Simulation summary

| formula | space group | functional | remark | ΔH_mix relative to PtNi3Al4 (P4/mmm) and PtCo3Al4 (P4/mmm) [meV per atom] |
|---|---|---|---|---|
| PtCoNi2Al4 | P4mm, No. 99 | revPBE | doubtful: it includes the strain energy of another functional's geometry | -0.159 |